Calculated properties

r2SCAN on HSE06 geometries gives the manganese-tin pair (Mn_Ga–Sn_Ga) in wurtzite GaN (P6_3mc, No. 186) (charge 0, spin 5/2, about C1 symmetry, nucleus: N with 2 Ga at 1.92 to 1.93 Å, 1 Sn at 2.00 Å and 1 Mn at 2.09 Å, 2.09 Å from the atom with the most spin) (remark: in a test radical the isotropic part was over 25% off the all-electron value) a ¹⁴N Fermi contact hyperfine constant of 2.92 MHz and a dipolar hyperfine coupling T of ¹⁴N (A∥ = A_iso + 2T) of 0.39 MHz.